Simulation summary

ordered Sn₀.₅Ge₀.₅Si₂N₄ (No. 82) | vdW-DF-cx | energy of formation -0.81 eV/atom
Cu₃CoIr₄Sr₈ (No. 160) | rVV10 (remark: doubtful: it includes the strain energy of another functional's geometry) | energy of formation -0.18 eV/atom
ScPtNiGe2 (I-4m2) | DFT-r2SCAN (remark: doubtful: it includes the strain energy of another functional's geometry) | energy of formation -0.64 eV/atom
Li₂Ge₂Te₃ (No. 12) | MS2 | energy of formation -0.39 eV/atom
AuLaS₂ (No. 58) | DFT-PBEsol | energy of formation -1.39 eV/atom
Ba3Ga4Si2 (C2/m) | SevenNet-l3i5 (machine-learned potential) | energy of formation -0.48 eV/atom
Pb3CdS4 (I4/mmm) | vdW-DF-C09 (remark: doubtful: it includes the strain energy of another functional's geometry) | energy of formation -0.77 eV/atom
AlNb₂ZrC₂ (No. 194) | PET-OMAD-S (machine-learned potential) | energy of formation -0.71 eV/atom